Compound & Functional & Remark & Calculated Tauc-plot optical bandgap [eV] & Index of refraction (n) for 633 nm light \\
\hline
Si-K-O glass (cation ratio Si:K = 90:10) & r2SCAN with HSE06's shift & a learned potential made the glass & 7.43 & 1.473 \\
Si$_{32.5}$B$_{1.7}$O$_{62.5}$N$_{3.3}$ glass & r2SCAN with HSE06's shift & a learned potential made the glass & 7.24 & 1.492 \\